Simulation summary

- β-KSiH$_{3}$, neutral H self-interstitial (H$_{i}$), 40-atom cell: GGA-PBEsol cell spin magnetic moment 1 μB, largest local magnetic moment (spin contribution) 0.093 μB
- Cu$_{2}$ErSi$_{2}$ (I4/mmm), (100) slab, 7.8 Å film: GGA-PBEsol work function φ 4.10 eV
- IrFe$_{5}$ (P4/mmm): HISS calculated bandgap energy 0.00 eV
- CrB-type AlHf (Cmcm), (110) slab, 12.3 Å film: DFT-LDA (remark: doubtful: it includes the strain energy of another functional's geometry) specific surface energy 2.32 J/m²
- NbTaSc$_{2}$O$_{8}$ (I$\bar{4}$): GGA-PBEsol harmonic average of the effective mass of holes over crystal directions 1.644 mₑ, highest Γ-point phonon frequency of the simulation cell 786.3 cm^-1
- Bi$_{4}$Te$_{3}$SeS$_{2}$ (Cm): PET-MAD-S 1.6+D3(BJ) (machine-learned potential) bulk elastic modulus 33 GPa
- Sr2Pd3 (Cmce), (110) surface, 7.2 Å film: r2SCAN+D3(BJ)-ATM work function φ 3.16 eV
- Ni$_{3}$Pd$_{3}$Co (Imm2), (110) slab, 10.6 Å film: r²SCAN (remark: doubtful: it includes the strain energy of another functional's geometry) specific surface energy 1.62 J/m²
- GaAlAu$_{2}$Ge$_{2}$Se$_{8}$ (C2): PET-MAD-S 1.6 (machine-learned potential) v$_{t}$ (polycrystal) 1.835 km/s, Θ$_{D}$ (elastic) 208.5 K
- alpha-SrSiO3 (C2/c), Au substituting for Si (site 2 of 2), 1 in 6: HSE lattice parameter along the a axis 12.28 Å, b 7.299 Å, c lattice constant 11.00 Å, average of the 4 shortest interatomic distances from the doping site 1.972 Å, ΔV/V (per-atom volumes) 2.212 %
- Ga$_{2}$Pd$_{2}$Ba$_{3}$ (Immm): GGA-PBEsol average volume per atom 28.8 Å³ per atom
- NbCrSr$_{2}$O$_{6}$ (Fm$\bar{3}$m): GGA-PBEsol (remark: not the ground state) VRH shear modulus G 106.0 GPa, E$_{Hill}$ 266.1 GPa, C11 350.6 GPa, C12 97.28 GPa, C44 94.01 GPa, largest local magnetic moment (spin contribution) 2.592 μB
- Sn3SiGe2N8 (Cm): GGA-PBEsol calculated Vickers hardness (empirical relation) 18.49 GPa, longitudinal sound velocity v$_{l}$ (polycrystalline) 7.381 km/s, v$_{t}$ (polycrystal) 4.265 km/s, Θ$_{D}$ (elastic) 628.1 K
- Sn$_{2}$Cd$_{2}$RbCs$_{3}$Te$_{8}$ (P222): GGA-PBEsol E$_{form}$ -0.63 eV per atom
- BiIn (P4/nmm), P atom occupying an In lattice site (P$_{In}$), 1 in 16: r²SCAN density of states within about 0.4 eV of the Fermi energy 0.337 states/eV per atom
- NiRu$_{2}$Sc$_{3}$ (P4/mmm), (110) slab, 6.7 Å film: HSE work function φ 4.07 eV